NbS2SeTeW (Pm)
functional: HISS+SOC
calculated energy gap: 0.00 eV

La4Na2OS11Ta2 (P1)
functional: revPBE0
calculated energy gap: 3.00 eV

H2La2SeTe (P-6m2)
functional: DFT-HSE06
calculated energy gap: 2.48 eV

MgZn2Be3As3H3 (R3)
functional: DFT-HSE06
calculated energy gap: 0.00 eV

Al2B6N5P3 (P3m1)
functional: DFT-HSE06
calculated energy gap: 0.85 eV

platinum dibromide (PtBr2) (P2_1/c)
functional: LC-ωPBE
calculated energy gap: 7.97 eV

ScAgSe2 (P-3m1), at 3 GPa
functional: GLLB-SC
calculated energy gap: 1.29 eV

AsBr2Cl4Cs2Na (I4/mmm)
functional: DFT-r2SCAN
calculated energy gap: 3.08 eV